Calculations on the reaction Al(CH3)2* + F* + CH4(g) → Al(CH3)3* + HF(g) at a top Al atom (originally bonded to 2 O and 2 F) on amorphous Al₂O₃ surface with an F coverage of 7.2 nm⁻² (periodic surface cell, 1.11 nm² in area) with r2SCAN+rVV10 (remark: not checked against measurements; a state may be metastable; one patch of a glass that a learned potential made; the surface is metastable, as it has a lower form) yield a reaction energy of the ligand's uptake of 3.37 eV. Calculations on the reaction In(acac)* + F* + Sn(acac)2(g) → In(acac)2* + SnF(acac)(g) at a top In atom (originally bonded to 6 F) on (011̄2) InF₃ (periodic surface cell, 1.17 nm² in area) with rev-vdW-DF2//r2SCAN+rVV10 (remark: not checked against measurements; a state may be metastable; crowded by its periodic images) yield a reaction energy of the ligand's uptake of -0.13 eV. Calculations on the reaction Mg* + F* + Hacac(g) → Mg(acac)* + HF(g) at a top Mg atom (originally bonded to 5 F) on (110) MgF₂ (periodic surface cell, 1.58 nm² in area) with HSE06-D3(BJ)//r2SCAN+rVV10 (remark: not checked against measurements) yield a reaction energy of the ligand's uptake of -0.45 eV. Calculations on the reaction Al* + F* + H(Me2amd)(g) → Al(Me2amd)* + HF(g) (Me2amd = N,N'-dimethylacetamidinate) at a top Al atom (originally bonded to 5 F) on amorphous-state AlF₃ (periodic surface cell, 1.39 nm² in area) with RPBE//r2SCAN+rVV10 (remark: not checked against measurements; one site of one small amorphous model) yield a reaction energy of the ligand's uptake of 0.42 eV. Calculations on the reaction Co* + CH3CN(g) → Co(CH3CN)* at a top Co atom (originally bonded to 5 Cl) on (101̄4) CoCl₂ (periodic surface cell, 1.49 nm² in area) with ωB97M-V//r2SCAN+rVV10 (remark: not checked against measurements) yield a reaction energy of the ligand's uptake of -0.79 eV. Calculations on the reaction Al(OCH3)* + F* + Si(CH3)3(OCH3)(g) → Al(OCH3)2* + SiF(CH3)3(g) at a top Al atom (originally bonded to 4 F and 2 O) on amorphous-state AlOF (1.39 nm² supercell with the surface rebuilt) with HSE06-D3(BJ)//r2SCAN+rVV10 (remark: not checked against measurements; one site of one small amorphous model) yield a reaction energy of the ligand's uptake of -0.42 eV. Calculations on the reaction Zr* + CH3CN(g) → Zr(CH3CN)* at a top Zr atom (originally bonded to 6 F) on ZrF₄ (β polymorph), (100) surface (periodic surface cell, 1.54 nm² in area) with RPBE//r2SCAN+rVV10 (remark: not checked against measurements) yield a reaction energy of the ligand's uptake of -0.56 eV. With ωB97M-V//r2SCAN+rVV10, we obtain for the reaction Hf* + F* + H2(g) → HfH* + HF(g) at a top Hf atom (originally bonded to 5 F and 1 O) on amorphous HfO₂ surface with an F coverage of 6.7 nm⁻² (periodic surface cell, 1.19 nm² in area) (remark: not checked against measurements; one patch of a glass that a learned potential made; the surface is metastable, as it has a lower form) a reaction energy of the ligand's uptake of 2.05 eV. With r2SCAN+rVV10, we obtain for the reaction InCl3* + CO(g) → InCl3(CO)* at a top In atom (originally bonded to 5 O) on bare bixbyite In2O3(111) (1.78 nm² cell) (remark: not checked against measurements; a state may be metastable; the last uptake includes an O atom's return to its site) a reaction energy of the ligand's uptake of 0.34 eV. Calculations on the reaction Sc(HCOO)* + F* + HCOOH(g) → Sc(HCOO)2* + HF(g) at a top Sc atom (originally bonded to 5 F) on ScF₃(100) slab at its fivefold-coordinated site (periodic surface cell, 1.62 nm² in area) with RPBE//r2SCAN+rVV10 (remark: not checked against measurements; a state may be metastable) yield a reaction energy of the ligand's uptake of 0.56 eV. With ωB97M-V//r2SCAN+rVV10, we obtain for the reaction Zn(CH3)* + F* + CH4(g) → Zn(CH3)2* + HF(g) at a top Zn atom (originally bonded to 4 F and 1 O) on fluorine-passivated wurtzite ZnO(101̄0) with 11.9 fluorine atoms per nm² (periodic surface cell, 1.34 nm² in area) (remark: not checked against measurements; a state may be metastable; the surface is metastable, as it has a lower form) a reaction energy of the ligand's uptake of 1.88 eV. Calculations on the reaction Ga* + F* + Zn(C2H5)2(g) → Ga(C2H5)* + ZnF(C2H5)(g) at a top Ga atom (originally bonded to 5 F) on GaF3(01-12) at its fivefold site (2.01 nm² cell) with r2SCAN+rVV10 (remark: not checked against measurements; a state may be metastable) yield a reaction energy of the ligand's uptake of 0.09 eV.